Simulation summary

Li<sub>3</sub>EuMnN<sub>3</sub> (R-3, no. 148) by r2SCAN shifted to the HSE06 gap → calculated onset energy in excess of the band gap E<sub>g</sub> 0.01 eV, direct optical absorption onset E<sub>onset</sub> at 10 μm⁻¹ 1.20 eV, ideal solar cell efficiency for a 0.5 μm thick absorber with direct absorption only 33.2 %